* tetragonal zirconium vanadium germanide ZrVGe (I4/mmm, tetragonal), titanium on the vanadium site (Ti_{V}), 1-in-10 replacement: PBEsol DOS near EF (about ±0.4 eV) 0.645 states/eV per atom
* trigonal titanium tantalum niobium carbide TiTa3Nb2C3 (P3m1, trigonal), neutral carbon vacancy defect (VC) (site 3 of 3), 36-atom host supercell: r2SCAN DOS near EF (about ±0.4 eV) 0.469 states/eV per atom
* monoclinic Y8Ag2Ga intermetallic (C2/m, monoclinic): LDA DOS near EF (about ±0.4 eV) 0.973 states/eV per atom
* hexagonal Ta4GaGeC2 (P-6m2, hexagonal): HSE06 DOS near EF (about ±0.4 eV) 0.307 states/eV per atom
* tetragonal yttrium silicide YSi3 (I4/mmm, tetragonal), hafnium on the yttrium site (HfY) (site 1 of 2), 12.5% Hf substitution: HSE06 DOS near EF (about ±0.4 eV) 0.308 states/eV per atom
* tetragonal MnIr4 intermetallic (I4/m, tetragonal): LDA (remark: not the ground state) DOS near EF (about ±0.4 eV) 1.069 states/eV per atom, DOS spin polarization near EF 12.24 %, highest spin moment of any atom 2.205 μ_B
* hexagonal Zr4SnC2Sb (P-6m2, hexagonal): HSE06 DOS near EF (about ±0.4 eV) 0.351 states/eV per atom
* Ag11CuSn3Sb (Pmm2): BEEF-vdW DOS near EF (about ±0.4 eV) 0.266 states/eV per atom